DFT results

* MnCrSeO6 (P21212): harmonic phonons (r2SCAN+U+rVV10, with PBEsol+U's Born charges) lowest ω<sub>opt</sub>(Γ) (r2SCAN+U, < 0 if imaginary) -191 cm-1, r2SCAN+U wavenumber of the highest optical mode at Γ excluding the non-analytical term 1030 cm-1, r2SCAN+U frequency of the lowest cell-doubling zone-boundary phonon (imaginary modes listed as negative) -192 cm-1, wavenumber of the largest imaginary mode at the r²SCAN+U level (written as negative, 0 if absent) -192 cm-1, highest r2SCAN+U phonon frequency 1042 cm-1